Calculated properties

Q: What does PBE give for neutral antisite Hf on the Mg sublattice in MgHfOs<sub>2</sub>C<sub>4</sub> in P4mm (supercell of 32 atoms)?
A: The electronic density of states near the Fermi level (within about 0.4 eV) is 0.396 states/eV per atom.

Q: What does LDA give for N substituting for O in a sheet of Tl2O (25% N) (remark: doubtful: the moment doesn't fit the electron count, so bands are partly filled on this k-mesh)?
A: The total magnetic moment per cell is 0.600 Bohr magnetons and the maximum spin magnetic moment on a single atom is 0.373 Bohr magnetons.